Simulation summary

Task: estimate the r2SCAN result for Co on the Al sublattice at the Σ5 (210)[001] symmetric tilt GB of Cu3Au-type Al3Sc (segregation site: most compressed Al, boundary area per solute atom = 1.12 nm²) (remark: not checked against measurements).
Answer: segregation energy relative to a substitutional site in bulk Al3Sc (negative = favorable segregation) -0.27 eV